First-principles data

crystal & symmetry & method & remark & energy of mixing from CaIn2O4 and CaIn2S4 in the Fd-3m structure [meV/atom] \\
\hline
Ca2In4SO7 & R3m & LDA & doubtful: it includes the strain energy of another functional's geometry & 40.03 \\